Simulation summary

C1 Ge3 Si2 in I$\bar{4}$m2, no. 119, -1% biaxial strain parallel to (001); DFT-PBEsol; V/N 17.7 Å³ per atom